| compound | space group | case | functional | remark | result |
|---|---|---|---|---|---|
| formation of the [Sn(SO₄)(OH)(H₂O)₂]⁻ anion by H⁺ release from aqueous [Sn(SO₄)(H₂O)₃] | - | ligand, in any protonation state: sulfate | PBE0-D3(BJ)/SMD//B3LYP-D4 with 12 explicit outer waters | the same calculation in ωB97M-V/SMD missed its lab check; the method's mean absolute error on like measurements is 2.2 log units | pKa at 25 °C 2.0 |
| amorphous indium zinc oxide with an atomic In:Zn ratio of 1:1 | - | O atom (neighbours Zn at 1.90 Å (which has 4 O), Zn at 1.91 Å (4 O), Zn at 1.94 Å (4 O), Zn at 2.36 Å (5 O)), defect-free, melt-quenched sample 5 | LAK ΔSCF on r²SCAN geometries | not checked against measurements; a learned potential made the glass | core-level O 1s binding-energy shift (relative to its element's mean in the defect-free film) -0.49 eV |
| Si-Si bond cleavage in Si(SiH₃)(OH)₂-SiH₃ (a cluster model of silicon) by HF in aqueous solution | - | associative pathway, 2 additional explicit waters, etchant concentration 1 mol/L | r²SCAN-D4/SMD//B3LYP-D4 | this method missed its lab check | Gibbs energy of the reactant complex relative to the separated reactants (25 °C) 12.5 kJ/mol; Gibbs energy of the first transition state relative to the separated reactants (Si-F forms and 2 H transfers, 25 °C) 48.4 kJ/mol; Gibbs energy of the intermediate relative to the separated reactants (adduct, 25 °C) 45.1 kJ/mol; Gibbs energy of the second transition state relative to the separated reactants (Si-Si breaks and 2 H transfers, 25 °C) 73.2 kJ/mol; Gibbs energy of the product complex relative to the separated reactants (25 °C) -112.1 kJ/mol |
| Al₂SiO₅ in the amorphous state | - | reaction Al-O + H2 → Al-H + H-O of one molecule with one Al-O bond, molecule still intact beside one typical 1.76 Å bond, original first shell of the target Al: 4 O, of the leaving O: 3 Al at 114° and 128° to the bond | r²SCAN+rVV10 | a learned potential made the glass | distance from the attacked Al to the leaving O 1.76 Å; distance from the attacked Al to the molecule's attacking H 3.11 Å; distance from the molecule's attacking H to the transferred H 0.75 Å; distance from the leaving O to the transferred H 2.79 Å |
| Ni₂Al₃ | P-3m1 | Clᵢ defect, 1 bar Cl₂ atmosphere, in the absence of compound formation | PBEsol on rescaled r²SCAN geometries | not checked against measurements; the lowest interstitial has a host atom off its site, which may take a high barrier to reach; in the undisturbed crystal it would dissolve less, bind to vacancies much more strongly and perhaps move faster | log10 of the solubility in Cl atoms per host atom (100 °C) -26.9; log10 of the solubility in Cl atoms per host atom (400 °C) -16.6; log10 of the solubility in Cl atoms per host atom (800 °C) -11.8 |
| clean W(110) + 7.1 Cl/nm² | - | recoil ejection of WCl2 from the surface, collective kick of the WCl₂ unit (shared ligands in) along the surface normal, outward, 10 W–W and 4 Cl–W bonds to the surface, W at −1.93 Å relative to the highest atom, 0.85 nm² cell, 0 K, one 11.87 eV trajectory | r²SCAN molecular dynamics | - | rise of the WCl2 (at 207.97 fs) 3.51 Å; rise of the WCl2 (at 283.88 fs) 4.01 Å |
| 4-atom Bi nucleus on a Rh(111) substrate | - | prior to any reaction with the substrate | r²SCAN+rVV10 | this method missed its lab check; a larger cell may hold a lower, longer shape; the program warned about an electronic state; the slab's magnetism may be an artefact | energy of the heaped or upright form less the flat-lying form 3.58 eV |
| Ta₂C | P-3m1 | calcium diffusion by exchange with a vacancy, Ta-site substitutional–vacancy pair, vacancy also on the Ta site | DFT (r2SCAN) | not checked against measurements; activation energies built on it missed their lab check | migration barrier (within the (001) plane) 4.39 eV; upper bound on the migration barrier (in all three dimensions) 6.96 eV; top of the highest hop in which the guest moves (above the lowest guest-vacancy pair) 3.03 eV |
| reaction Ru(CH3)Cp(CO)2* → Ru(CH3)(CO)2* + (Cp)* on Ru(0001) precovered with 10.1 O per nm² | - | supercell area of 1.59 nm² | harmonic transition-state theory on RPBE//rev-vdW-DF2 | DFT didn't follow the whole path; may be too fast, as any rise to the separated fragments isn't counted | log10 of the reaction probability per collision from the gas (300 °C, if the layer doesn't block it) -31.0 |
| As₂Se₃ in the amorphous state | - | reaction Se-Se + H2 → Se-H + H-Se of one molecule with one Se-Se bond, at one 2.37 Å bond picked for a low product, with the attacked Se bonded to 1 Se and 1 As, and the leaving Se to 1 Se and 1 As at an angle of 97° to the bond, before the molecule comes | r²SCAN+rVV10 | a learned potential made the glass | Bader charge of the attacked Se -0.14 e; Bader charge of the leaving Se -0.16 e |
| a Si dangling bond (backed by three C) near the interface of nitrided SiO2 on the polar faces of 4H-SiC | - | 0.7 Å into the 4H-SiC from interface 1, the Si face, (0001), of 4H-SiC against nitrided SiO2, total charge 0, reaction: Si-H + HF → Si-F + H2 | HSE06 + transition-state theory with a kT/h prefactor | one path at one site in one model; the products have a lower arrangement; not checked against measurements | log10 of the zero-point-corrected reverse rate per second (at 125 °C) -20.0; log10 of the zero-point-corrected reverse rate per second (at 400 °C) -6.3 |
| interstitial H in amorphous In-Sn-O with an In/Sn atomic ratio of 5/1 | - | averaged over sites | DFT (r2SCAN) | a learned potential made the glass; not checked against measurements; the RPA puts such levels lower in energy | transition level below conduction band (+1/-1, counting only the hydride at -1) -1.64 eV |
| reaction HfCp2* → Hf(cyclo[CCHCHCHCH])(Cp)* + H* on Hf/N-terminated HfN(100) | - | - | r²SCAN+rVV10//rev-vdW-DF2 | the same calculation in rev-vdW-DF2 missed its lab check | activation barrier from the adsorbed reactant 0.79 eV |
| amorphous indium gallium zinc oxide with an atomic ratio of In:Ga:Zn = 1:2:1 | - | O atom (bonded to 2 Ga and 1 Zn; 3.28 Å from the defect) at an O vacancy holding one H (charge +1; as H on metal; the missing O was bonded to 2 Ga and 1 Zn; nearest metals Ga at 1.6 Å, Zn at 2.6 Å, Ga at 2.7 Å, Ga at 2.9 Å and Ga at 3.1 Å) | DFT (r2SCAN) | not checked against measurements; a learned potential made the glass; without the cell's charged background, about 0.2 eV higher per unit of positive charge; with the core hole its sign may differ | initial-state O 1s binding-energy shift (relative to its element's mean in the defect-free film) 0.40 eV; initial-state O 1s binding-energy shift (relative to the same atom without the defect) 0.14 eV |
| OH⁻-induced rupture of the Si–F bond of Si(OH)₃-F in aqueous media | - | associative pathway, 2 additional explicit waters, etchant concentration 1 mol/L | DLPNO-CCSD(T)/CBS//B3LYP-D4 plus ωB97M-V/SMD solvation | this method missed its lab check | Gibbs energy barrier at 25 °C (largest rise from the reactants or any minimum reached first) 54.2 kJ/mol; log10 of the Eyring rate per bond in s⁻¹ (25 °C, 1 mol/L of etchant) 3.3 |
| ZnO(0001) (wurtzite, hydroxylated, 5.6 bridging OH/nm²) | - | surface O atom (bonded to 2 Zn, and to Ga of the adsorbate; 0.2 Å above the adsorbate-free surface's top heavy atom) beside the adsorbed product of the step O-GaMe2* + H2O → O-GaMe(OH)* + CH4 (earlier: GaMe3 binds at O-H and loses Me as CH4), surface coverage 0.92 nm⁻² | PBEsol ΔSCF on r²SCAN+rVV10 geometries | its lab check passed, but had no case like this; the slab has an unscreened polarization field; the slab's own field lowers the top's lines by roughly 0.2 eV against the substrate's; the product may have lower forms | core-level O 1s binding energy (from the vacuum level of the adsorbate-free surface, calibrated to one measured line) 532.79 eV; core-level O 1s binding-energy shift (relative to the substrate's own line) -0.73 eV |